DFT results

formula  case  theory  remark  difference in outward supercell dipole between the transition state and the starting surface (TS minus surface) [e Å]  partial atomic charge (Hirshfeld) of the reacting H in the transition structure [e]
H-Si(110) surface with each top Si atom singly terminated  etch step (*Si)(*SiH)2SiH → the surface without it + SiH2(g) (SiH2 leaving, with its neighbour's H), simulation box with 1.25 nm² in-plane area  r²SCAN+rVV10  a structure isn't fully relaxed; the saddle covers only part of the step  -0.05  -0.06